compound & space group & case & theory & remark & result \\
\hline
CO/Si(100)-(2×1) with OH and H on opposite ends of each dimer and every OH on the same side of the row & - & molecular adsorption, coverage 0.85 nm⁻² & r²SCAN+rVV10 & not checked against measurements; at best metastable, as a reacted form is lower in r2SCAN+rVV10 & E$_{slab}$+ads − E$_{slab}$ − E$_{ads}$,free -0.21 eV \\
gas-phase reaction BMe2(NiPr2) → BHMe2 + iPrN=CMe2 & - & - & r²SCAN-D4//PBE0-D3(BJ) & not checked against measurements & one-step enthalpy of the transition state relative to the reactants at 298 K 191.7 kJ mol⁻¹ \\
BaHg & Pm$\bar{3}$m, cubic & r2SCAN-relaxed structure & r2SCAN & - & ballistic-limit conductance per cross-sectional area, current crossing the (001) plane 0.485 ×10¹⁵ S/m²; ballistic-limit conductance per cross-sectional area, current crossing the (110) plane 0.522 ×10¹⁵ S/m²; ballistic-limit conductance per cross-sectional area, current crossing the (111) plane 0.547 ×10¹⁵ S/m² \\
gas-phase reaction Co(MeCp)(chd) + H2 → CoH(chd) + MeCpH & - & chd: 1,3-cyclohexadiene & ωB97M(2)//PBE0-D3(BJ) & not checked against measurements; far from the other functionals & 298 K reaction enthalpy 401.0 kJ mol⁻¹ \\
hydroxylated α-Al$_2$O$_3$(0001) surface with 15.3 bridging OH groups per nm² & - & C atom (in C5HF6O2, which has no bond to the surface; bonded to O and 2 C; one of 2 alike) of reacted hexafluoroacetylacetone (enol) (split into C5HF6O2 (with no bond to the surface) and H (on O)), adsorption density 0.73 nm⁻² & HSE06 ΔSCF on r²SCAN+rVV10 geometries & its lab check passed, but had no case like this; other products may be lower; less sure, as electrons probably drifted into a level that the hole pulls down & C 1s core-level binding energy (CLBE, from the surface's pre-adsorption vacuum level, aligned to one measured peak) 291.86 eV \\
In-Ga-Zn oxide (amorphous, 3:1:1 metal atomic ratio) & - & O atom (bonded to 2 In, 1 Ga and 1 Zn; 3.64 Å from the defect) at an O vacancy (charge +2; the missing O was bonded to 2 In, 1 Ga and 1 Zn; nearest metals Zn at 2.1 Å, In at 2.5 Å, In at 2.5 Å, Ga at 2.7 Å and In at 3.5 Å) & HSE06 on r²SCAN geometries & such values missed their lab check; a learned potential made the glass; includes a lasting rearrangement of the glass & ¹⁷O quadrupolar coupling constant C_Q -3.26 MHz \\
nitrogen in-diffusion at W(110) & - & 1.8 nitrogen atoms nm⁻², surface to subsurface (depth ≤ 2.15 Å), most stable site in each region & RPBE on rescaled rev-vdW-DF2 geometries & - & overall barrier height excluding zero-point energy 2.79 eV \\
gas-phase dissociative ionization e⁻ + HfMe4 → HfMe3⁺ + CH3 + 2 e⁻ & - & - & PBE0-D3(BJ)//ωB97X-D3(BJ) & not checked against measurements & thermodynamic threshold (T = 0 K) 9.60 eV \\
Mo$_3$Si thermal ALD (substrate: Si-terminated Mo$_3$Si(110), first pulse: Mo(N(CH$_3$)$_2$)4, second pulse: SiH$_2$I$_2$) & - & doses: 10 Pa for 2 s then 100 Pa for 10 s, with 5 s purges & a mean-field microkinetic model on optB88-vdW//rev-vdW-DF2 (worse than guessing on published processes) & this model missed its lab check; growth from the precursor alone may be false; the model has no sink for the precursor's carbon, so any that stays limits growth; some by-products' volatility is assumed; saturation is unsure, as dense layers rebuild the surface; self-limited growth, off the film's composition, with solid C favoured; the precursor alone deposits more if its residues can form a compound; growth that counts as self-limited may still rise with the dose & net areal density of Mo atoms added per cycle at 300 °C 0.78 atoms/nm²; net areal density of Si atoms added per cycle at 300 °C 1.6 atoms/nm²; net areal density of Mo atoms added per cycle at 400 °C 0.93 atoms/nm²; net areal density of Si atoms added per cycle at 400 °C 1.9 atoms/nm² \\
gaseous WCl2(OH)⁻ & - & triplet, anion of: dichloro(hydroxo)tungsten & ωB97X-D3(BJ) & a ground state's spin is unsure & distance from the tungsten centre to a ligand chlorine atom 2.315 Å; r(W-O) 1.899 Å; angle subtended at W by two Cl atoms 131 °; Cl–W–O valence angle 115 ° \\
WBr* + H* → W* + HBr* on an Si-terminated tetragonal-phase WSi$_2$(112) slab & - & - & RPBE//rev-vdW-DF2 & this method puts whole depositions too far uphill & reaction energy relative to isolated adsorbed species, without coadsorbate interactions 2.91 eV \\
Rh_6 cluster on the clean TiN(100) surface & - & unreacted adsorbed state & RPBE & the same calculation in r2SCAN+rVV10 missed its lab check; a larger cell may hold a lower, longer shape & energy of the heaped or upright form less the flat-lying form -0.73 eV \\
CHOH(ads) → CH(ads) + OH(ads) on C49-TiSi$_2$(021) (Si termination, a < c < b) & - & - & optB88-vdW//rev-vdW-DF2 & the same calculation in rev-vdW-DF2 missed its lab check & intrinsic activation energy of the surface step, from the adsorbed reactant 0.68 eV \\
diamond (carbon) & - & Al at a substitutional site (Al$_\text{C}$), lowest-energy structure taken separately for each charge & HSE06 & - & relaxation volume ΔV$_{rel}$ of the 0 charge state 10.0 Å³; slope of the defect formation energy versus biaxial strain in the (001) plane (tensile positive) for charge state 0 -519 meV/%; strain sensitivity of the defect formation energy under [110] uniaxial tensile stress, signed minimum over orientations (q = 0) -286 meV/%; highest slope of formation energy vs. tensile strain among defect orientations, uniaxial stress along [110], charge 0 -227 meV/% \\
baddeleyite-type hafnium oxide & - & B interstitial (B$_\text{i}$), lowest-energy structure taken separately for each charge & HSE06 & not checked against measurements & relaxation volume in charge state -1 with the Fermi level at the valence band maximum 3.6 Å³; ΔV$_{rel}$ (q = -1, E$_F$ = E$_C$) 3.5 Å³; change in formation energy per unit tensile biaxial strain in the (001) plane for charge state -1 with the Fermi level at the valence band maximum -233 meV/%; strain derivative of the defect formation energy under uniaxial tension along [100], charge state -1, Fermi level at the VBM -35 meV/% \\
aqueous cleavage of the Ge-Ge bond of Ge(OGeH3)3-GeH3 (a cluster model of germanium under its native oxide) by OH⁻ & - & 3 extra explicit H2O, [etchant] = 1 M, associative pathway & ωB97M-V/SMD//B3LYP-D4 & this method missed its lab check & electronic energy of the post-reactive complex measured from the reactants at infinite separation -63.5 kJ mol⁻¹ \\
isolated neutral Cs–La atom pair & - & lowest state identified, atoms colliding head-on, vs. initial relative kinetic energy & scalar-relativistic CCSD(T) & not checked against measurements & closest-approach distance at 3 eV 2.417 Å; closest-approach distance at 10 eV 2.087 Å; closest-approach distance at 30 eV 1.754 Å; closest-approach distance at 100 eV 1.386 Å; closest-approach distance at 300 eV 1.047 Å \\
fluorinated rutile TiO$_2$(110) (5.2 terminal F/nm², 5.2 bridging F/nm²) & - & etch step *TiF2 + *O + HF(g) + HF(g) → *TiF2-F + *O-H + HF(g) (HF splitting its H-F bond over TiF2 and O, with a second HF as the proton's relay), 1.15 nm² cell, site where one titanium atom initially has bonds of 1.86, 1.90, 1.90 and 2.02 Å to oxygen and 1.97 and 1.97 Å to fluorine & HSE06-D3(BJ)//r²SCAN+rVV10 & not checked against measurements; a better way to the gas may need less; sensitive to the slab's thickness; the surface is metastable, as it has a lower form & overall activation barrier including product desorption (maximum energy increase from any state to a subsequent one) 1.32 eV \\
gas-phase reaction MeCpH → cyclo[C(CH2)CHCHCHCH] + H2 & - & MeCpH: 1-methylcyclopentadiene & RPBE//PBE0-D3(BJ) & not checked against measurements & ΔH$_r$(T = 298 K) 100.4 kJ mol⁻¹ \\
gaseous MnI2⁺ & - & quintet, cation of: manganese diiodide & PBE0-D3(BJ)//ωB97X-D3(BJ) & - & relative electronic energy of the septet state (quintet = 0) 0.18 eV \\
Sr2Nb5O9 & P4/mmm & r2SCAN structure & LAK & - & Fermi velocity averaged over the Fermi surface 5.74 ×10⁵ m/s \\
AbA/BaB/AbA/BaB-stacked 4-layer MoS$_2$ & - & bottom-up stacking notation, uppercase anions & r²SCAN+rVV10 & - & Δz between the facing atomic planes of layers 1 and 2 (bottom layer = 1) 3.116 Å; Δz between the facing atomic planes of layers 2 and 3 (bottom layer = 1) 3.109 Å; Δz between the facing atomic planes of layers 3 and 4 (bottom layer = 1) 3.116 Å \\
NH$_3$ + Si(OH)$_3$(OSiH$_3$) → Si(OH)$_3$(NH$_2$) + SiH$_3$(OH) (in water) & - & 1 mol dm⁻³ in pure water, undissociated forms, no explicit solvent & PBE0-D3(BJ)/SMD//B3LYP-D4 & checked against only a few measurements & ΔG at 25 °C 47.3 kJ mol⁻¹ \\
gas-phase dissociative ionization e⁻ + GeMeCl3 → GeCl3 + CH3⁺ + 2 e⁻ & - & - & B2GP-PLYP-D3(BJ)//ωB97X-D3(BJ) & not checked against measurements & thermodynamic threshold (T = 0 K) 13.11 eV \\
freestanding Hf$_{0.5}$Zr$_{0.5}$O$_2$ membrane with ($\bar{1}$11) faces and 5 cation layers, derived from the monoclinic P21/c polymorph & - & alternating Hf and Zr planes, 2 H$_2$O adsorbed per 44 Å² cell on each surface & r²SCAN+rVV10 & not checked against measurements; sensitive to the arrangement of H & percent change in the distance between cation planes 1 and 2 with respect to the bulk (counting from the side with the higher vacuum level) 0.2 %; percent change in the distance between cation planes 2 and 3 with respect to the bulk (counting from the side with the higher vacuum level) 0.4 %; percent change in the distance between cation planes 3 and 4 with respect to the bulk (counting from the side with the higher vacuum level) 0.4 %; percent change in the distance between cation planes 4 and 5 with respect to the bulk (counting from the side with the higher vacuum level) 0.1 % \\
Al$_2$Sc & Fd$\bar{3}$m, cubic & site-exchange disorder, S$_{LRO}$ = 0.76, versus 1 for the ordered crystal and 0 for random site occupancy & PBEsol & - & theoretical density 3.00 g/cm3; ΔV/V$_0$ vs. the defect-free crystal with equal site count (uncertainty ≥ 0.5 percentage points) 2.4 % \\
pre-reaction complex of the gas-phase oxidative addition Ru(CO)$_3$ + H$_2$O → RuH(OH)(CO)$_3$ & - & 2S+1 = 1 & ωB97X-D3(BJ) & - & O–H separation for the bond that undergoes scission in the reaction 0.96 Å; Mayer bond order of the reaction's scissile O–H bond 0.97; d(Ru–O) for the bond formed by the reaction 2.21 Å; bond order (Mayer) of the Ru–O bond formed on going from reactants to products 0.22; d(Ru–H) for the bond formed by the reaction 2.78 Å; bond order (Mayer) of the Ru–H bond formed on going from reactants to products 0.00 \\
In-Ga-Zn oxide (amorphous, 1:1:2 metal atomic ratio) & - & Zn atom (bonded to 3 O and 1 H; to 4 O without the defect; 1.77 Å from the defect) at an O vacancy holding one H (charge +1; as H on metal; the missing O was bonded to 1 In, 1 Ga and 2 Zn; nearest metals Zn at 2.0 Å, Zn at 2.0 Å, In at 2.2 Å, Ga at 2.5 Å and Zn at 3.4 Å) & r2SCAN & not checked against measurements; a learned potential made the glass; without the cell's charged background, about 0.2 eV higher per unit of positive charge; with the core hole its sign may differ & Zn 1s binding energy shift in the initial-state approximation, relative to the Zn mean in the pristine film 0.89 eV; initial-state contribution to the Zn 1s binding energy shift, referenced to the same atom with no defect present 0.71 eV \\
reaction SnCl$_2$(NH$_3$)(g) + e⁻ → SnCl(NH$_3$)⁻(g, weakly bound fragment complex) + Cl(g) & - & - & B2GP-PLYP-D3(BJ)//ωB97X-D3(BJ) & not checked against measurements & thermodynamic threshold (T = 0 K) 3.27 eV \\
4H-SiC(0001), with one H on each top Si atom & - & reaction Si-H* + MoOCl4 → Si-MoOCl3* + HCl, 0.98 nm² cell, gas at 10 Pa & transition-state theory on r²SCAN+rVV10 & this method missed its lab check on sticking probabilities; a lower path may exist; a spin crossing wasn't calculated; a structure isn't fully relaxed; an electron probably moves on adsorption; on the hexagonally stacked one of this polytype's two terraces; the product isn't quite the equation's; with estimated vibrations & log10 of the net rate per site in s⁻¹ at 150 °C, for this reaction in the absence of competing ones -28.0; log10 of the net rate per site in s⁻¹ at 250 °C, for this reaction in the absence of competing ones -22.9; log10 of the net rate per site in s⁻¹ at 350 °C, for this reaction in the absence of competing ones -19.3; log10 of the net rate per site in s⁻¹ at 450 °C, for this reaction in the absence of competing ones -16.8 \\
GaN(0001) covered by 3/4 ML OH + 1/4 ML H$_2$O at Ga atop sites & - & band of the rock of OH2 bonded to Ga (3 modes per cell), in-plane cell area of 1.0 nm² & PBEsol & the slab has an unscreened polarization field & harmonic vibrational frequency (intensity-weighted average) 1212 cm-1 \\
otherwise clean Si(001)-2×1 with rebonded SB steps & - & reaction H* + H* → H2(g) (recombinative desorption) at the two atoms of the upper terrace's last dimer (Si-H and Ge-H), 4.73 nm² cell & transition-state theory on rev-vdW-DF2//r²SCAN+rVV10 & r2SCAN+rVV10 missed its lab check on barriers; the steps were kept buckled, though a level form with spins is lower in some methods & log k (base 10, s⁻¹), 400 °C -0.4; log k (base 10, s⁻¹), 600 °C 2.8; log k (base 10, s⁻¹), 800 °C 4.8; log k (base 10, s⁻¹), 1000 °C 6.2 \\